First-principles data

| Crystal | Case | Functional | Result |
|---|---|---|---|
| second intermediate in the aqueous cleavage of the Sc-O bond of Sc(OH)2(H2O)-OSi(OH)3 (a cluster model of a silicate of Sc) by HF2⁻ | 3 further explicit waters, etchant at 1 mol/L, a path on which the metal first binds the new group; at this point: with the bond whole and a new group other than water on the metal | B3LYP-D4/C-PCM | Sc–O distance to the leaving group 2.093 angstrom |
| Sc(N(CH₃)₂)3 + HCOOH → Sc(N(CH₃)₂)2(HCOO) + HN(CH₃)₂ (gas phase) | - | ωB97X-D3(BJ) | newly formed Sc–O bond distance in product 1 2.18 angstrom; MBO(Sc–O) for the new bond in the first product 0.96; net atomic charge of Sc in the first product by Hirshfeld partitioning 0.65 e; H-N distance (new bond, second product) 1.01 angstrom; MBO(H–N) for the new bond in the second product 0.98 |